First-principles data

Compound & Space group & Functional & Calculated VBM–CBM gap [eV] \\
\hline
Ti$_{2}$PtPd & P4/mmm, no. 123 & LDA (VWN) & 0.0 \\
FeRh2In & P4/mmm & HSE06 hybrid DFT & 0.0 \\